Calculated properties

hexagonal wurtzite ZnO(0001) surface hydroxylated with 5.6 bridge-bonded OH per nm², reaction O-ZnEt* + O → O-ZnO* + Et (ligand's substitution by a radical; following O-H* + ZnEt2 → O-ZnEt* + C2H6; the grafted Zn is bonded to one O and one OH of the surface), 1.08 nm² cell by r2SCAN+rVV10 (remark: other bonds change too; the polar slab has an unscreened field) -> d_Zn-O (new bond, final state) 1.88 Å